Simulation summary

* TiTaMoRh (space group F-43m, No. 216): DFT-PBEsol second-order elastic constant C$_{44}$ 86.60 GPa, ν (Hill average) 0.303, longitudinal wave velocity of the polycrystalline aggregate 5.660 km/s, transverse wave speed c$_{T}$ in a polycrystalline solid 3.006 km/s, θ$_{D}$ from elastic constants 402.7 K
* ordered Mg$_{0.5}$Cd$_{0.5}$S$_{0.75}$Te$_{0.25}$ (space group R3m, No. 160): MACE-MPA-0 (machine-learned potential) second-order elastic constant C$_{44}$ 12.35 GPa, ν (Hill average) 0.352, longitudinal wave velocity of the polycrystalline aggregate 4.187 km/s, transverse wave speed c$_{T}$ in a polycrystalline solid 2.000 km/s, θ$_{D}$ from elastic constants 221.8 K
* BaPtZn (space group P-6m2, No. 187): MACE-MPA-0 (machine-learned potential) second-order elastic constant C$_{44}$ 23.91 GPa, ν (Hill average) 0.324, longitudinal wave velocity of the polycrystalline aggregate 3.026 km/s, transverse wave speed c$_{T}$ in a polycrystalline solid 1.546 km/s, θ$_{D}$ from elastic constants 172.2 K
* Pt$_{4}$Ag (space group I4/m, No. 87): EAM (force field) second-order elastic constant C$_{44}$ 82.56 GPa, ν (Hill average) 0.388, longitudinal wave velocity of the polycrystalline aggregate 4.243 km/s, transverse wave speed c$_{T}$ in a polycrystalline solid 1.814 km/s, θ$_{D}$ from elastic constants 247.2 K
* Ta$_{4}$AlSi (space group I422, No. 97): MACE-MPA-0 (machine-learned potential) second-order elastic constant C$_{44}$ 101.8 GPa, ν (Hill average) 0.320, longitudinal wave velocity of the polycrystalline aggregate 5.188 km/s, transverse wave speed c$_{T}$ in a polycrystalline solid 2.667 km/s, θ$_{D}$ from elastic constants 346.9 K
* Ca$_{2}$SCl$_{2}$ (space group R-3m, No. 166): vdW-DF-C09 second-order elastic constant C$_{44}$ 12.20 GPa, ν (Hill average) 0.257
* ordered Ta$_{0.5}$Nb$_{1.5}$CN (space group P-6m2, No. 187): PET-OMat-S (machine-learned potential) second-order elastic constant C$_{44}$ 123.9 GPa, ν (Hill average) 0.288, longitudinal wave velocity of the polycrystalline aggregate 7.215 km/s, transverse wave speed c$_{T}$ in a polycrystalline solid 3.940 km/s, θ$_{D}$ from elastic constants 586.5 K
* K$_{2}$NiCl$_{5}$ (space group I4mm, No. 107): DFT (r2SCAN) second-order elastic constant C$_{44}$ 5.21 GPa, largest local magnetic moment (spin contribution) 0.856 μB, ν (Hill average) 0.335, longitudinal wave velocity of the polycrystalline aggregate 3.203 km/s, transverse wave speed c$_{T}$ in a polycrystalline solid 1.595 km/s, θ$_{D}$ from elastic constants 176.9 K
* MgScNO (space group P4/mmm, No. 123): DFT (r2SCAN) second-order elastic constant C$_{44}$ 160.6 GPa, ν (Hill average) 0.190, longitudinal wave velocity of the polycrystalline aggregate 9.927 km/s, transverse wave speed c$_{T}$ in a polycrystalline solid 6.140 km/s, θ$_{D}$ from elastic constants 918.7 K
* Mn$_{2}$Ga$_{2}$Si (space group P-3m1, No. 164): SevenNet-0 (machine-learned potential) second-order elastic constant C$_{44}$ 28.26 GPa, ν (Hill average) 0.373, longitudinal wave velocity of the polycrystalline aggregate 4.392 km/s, transverse wave speed c$_{T}$ in a polycrystalline solid 1.977 km/s, θ$_{D}$ from elastic constants 274.5 K
* HgZn4S2Te3 (space group R3m): Stillinger-Weber (force field) second-order elastic constant C$_{44}$ 22.79 GPa, ν (Hill average) 0.344, longitudinal wave velocity of the polycrystalline aggregate 4.468 km/s, transverse wave speed c$_{T}$ in a polycrystalline solid 2.181 km/s, θ$_{D}$ from elastic constants 247.2 K
* AuBi2As (space group R3m): PET-OMAD-S (machine-learned potential) second-order elastic constant C$_{44}$ 27.75 GPa, ν (Hill average) 0.390
* Ca$_{2}$Cu$_{3}$Al (space group P6$_{3}$/mmc, No. 194): PET-MAD-S 1.6 (machine-learned potential) second-order elastic constant C$_{44}$ 21.33 GPa, maximum zone-centre vibrational frequency of the computational cell 260.8 1/cm, ν (Hill average) 0.304, longitudinal wave velocity of the polycrystalline aggregate 4.529 km/s, transverse wave speed c$_{T}$ in a polycrystalline solid 2.403 km/s, θ$_{D}$ from elastic constants 304.6 K
* LaZrSi (space group P4/nmm, No. 129): PET-MAD-S 1.6 (machine-learned potential) second-order elastic constant C$_{44}$ 13.79 GPa, ν (Hill average) 0.350, longitudinal wave velocity of the polycrystalline aggregate 3.836 km/s, transverse wave speed c$_{T}$ in a polycrystalline solid 1.841 km/s, θ$_{D}$ from elastic constants 211.5 K
* Cs$_{2}$TaCl$_{4}$I$_{2}$ (space group I4/mmm, No. 139): DFT (r2SCAN) second-order elastic constant C$_{44}$ 7.49 GPa, ν (Hill average) 0.266, longitudinal wave velocity of the polycrystalline aggregate 2.107 km/s, transverse wave speed c$_{T}$ in a polycrystalline solid 1.190 km/s, θ$_{D}$ from elastic constants 119.5 K
* W3Mo3Al2 (space group R32): EAM (force field) second-order elastic constant C$_{44}$ 129.5 GPa, ν (Hill average) 0.317, longitudinal wave velocity of the polycrystalline aggregate 6.098 km/s, transverse wave speed c$_{T}$ in a polycrystalline solid 3.156 km/s, θ$_{D}$ from elastic constants 412.8 K
* HfCu$_{4}$Zn$_{4}$ (space group I4/mmm, No. 139): PET-MAD-S 1.6 (machine-learned potential) (remark: doubtful: it relaxed to a cell whose proportions differ from the given one's by over 8%) second-order elastic constant C$_{44}$ 68.27 GPa, ν (Hill average) 0.347, longitudinal wave velocity of the polycrystalline aggregate 4.198 km/s, transverse wave speed c$_{T}$ in a polycrystalline solid 2.032 km/s, θ$_{D}$ from elastic constants 284.2 K
* HfTaSi (space group P4/mbm, No. 127): MACE-MPA-0 (machine-learned potential) second-order elastic constant C$_{44}$ 103.2 GPa, maximum zone-centre vibrational frequency of the computational cell 312.7 1/cm, ν (Hill average) 0.286, longitudinal wave velocity of the polycrystalline aggregate 4.872 km/s, transverse wave speed c$_{T}$ in a polycrystalline solid 2.669 km/s, θ$_{D}$ from elastic constants 342.3 K
* CuCd2AlSe4 (space group I-4): DFT-PBEsol second-order elastic constant C$_{44}$ 29.41 GPa, maximum zone-centre vibrational frequency of the computational cell 351.7 1/cm, ν (Hill average) 0.347, longitudinal wave velocity of the polycrystalline aggregate 4.092 km/s, transverse wave speed c$_{T}$ in a polycrystalline solid 1.979 km/s, θ$_{D}$ from elastic constants 228.0 K
* Zr2Ta3C5 (space group R-3m): PET-OMAD-S (machine-learned potential) second-order elastic constant C$_{44}$ 204.7 GPa, ν (Hill average) 0.244
* ordered Cd$_{0.6}$Hg$_{0.4}$S$_{0.4}$Se$_{0.6}$ (space group R3m, No. 160): Stillinger-Weber (force field) second-order elastic constant C$_{44}$ 26.25 GPa, ν (Hill average) 0.282
* In$_{2}$SiS (space group P-4m2, No. 115): DFT-PBEsol second-order elastic constant C$_{44}$ 31.73 GPa, ν (Hill average) 0.304, longitudinal wave velocity of the polycrystalline aggregate 4.346 km/s, transverse wave speed c$_{T}$ in a polycrystalline solid 2.307 km/s, θ$_{D}$ from elastic constants 256.6 K
* Sr$_{3}$Ti$_{2}$O$_{6}$ (space group I4/mmm, No. 139): SevenNet-0 (machine-learned potential) second-order elastic constant C$_{44}$ 48.20 GPa, ν (Hill average) 0.288
* chalcopyrite ZnGeSb$_{2}$: DFT (r2SCAN) second-order elastic constant C$_{44}$ 41.90 GPa, maximum zone-centre vibrational frequency of the computational cell 229.1 1/cm, ν (Hill average) 0.246, longitudinal wave velocity of the polycrystalline aggregate 4.161 km/s, transverse wave speed c$_{T}$ in a polycrystalline solid 2.416 km/s, θ$_{D}$ from elastic constants 262.1 K
* RbSrCl2Br (space group P4/mbm): PET-OMAD-S (machine-learned potential) second-order elastic constant C$_{44}$ 7.02 GPa, ν (Hill average) 0.301, longitudinal wave velocity of the polycrystalline aggregate 3.253 km/s, transverse wave speed c$_{T}$ in a polycrystalline solid 1.734 km/s, θ$_{D}$ from elastic constants 177.5 K
* Sr$_{8}$Pd$_{5}$Au (space group I-4, No. 82): PET-MAD-S 1.6 (machine-learned potential) second-order elastic constant C$_{44}$ 10.71 GPa, ν (Hill average) 0.316
* TaVSi (space group P-62m, No. 189): SevenNet-l3i5 (machine-learned potential) second-order elastic constant C$_{44}$ 110.1 GPa, maximum zone-centre vibrational frequency of the computational cell 402.7 1/cm, ν (Hill average) 0.319, longitudinal wave velocity of the polycrystalline aggregate 5.658 km/s, transverse wave speed c$_{T}$ in a polycrystalline solid 2.920 km/s, θ$_{D}$ from elastic constants 397.9 K
* CoPdNi$_{2}$ (space group P-6m2, No. 187): EAM (force field) second-order elastic constant C$_{44}$ 44.12 GPa, ν (Hill average) 0.343, longitudinal wave velocity of the polycrystalline aggregate 4.815 km/s, transverse wave speed c$_{T}$ in a polycrystalline solid 2.357 km/s, θ$_{D}$ from elastic constants 342.8 K
* Mn$_{2}$Co (space group I4$_{1}$/amd, No. 141): MACE-MPA-0 (machine-learned potential) (remark: not the ground state) second-order elastic constant C$_{44}$ 148.7 GPa, ν (Hill average) 0.210, longitudinal wave velocity of the polycrystalline aggregate 5.555 km/s, transverse wave speed c$_{T}$ in a polycrystalline solid 3.366 km/s, θ$_{D}$ from elastic constants 500.7 K
* PbSn$_{2}$SSe$_{2}$ (space group I4/mmm, No. 139): PET-OMat-S (machine-learned potential) second-order elastic constant C$_{44}$ 9.04 GPa, ν (Hill average) 0.308, longitudinal wave velocity of the polycrystalline aggregate 3.437 km/s, transverse wave speed c$_{T}$ in a polycrystalline solid 1.810 km/s, θ$_{D}$ from elastic constants 199.5 K
* SrMnTeO$_{6}$ (space group P312, No. 149): PET-OMat-S (machine-learned potential) second-order elastic constant C$_{44}$ 34.42 GPa, ν (Hill average) 0.297, longitudinal wave velocity of the polycrystalline aggregate 5.651 km/s, transverse wave speed c$_{T}$ in a polycrystalline solid 3.034 km/s, θ$_{D}$ from elastic constants 418.5 K
* YZrGe (space group P4/nmm, No. 129): PET-MAD-S 1.6 (machine-learned potential) second-order elastic constant C$_{44}$ 49.81 GPa, ν (Hill average) 0.257, longitudinal wave velocity of the polycrystalline aggregate 4.758 km/s, transverse wave speed c$_{T}$ in a polycrystalline solid 2.720 km/s, θ$_{D}$ from elastic constants 314.8 K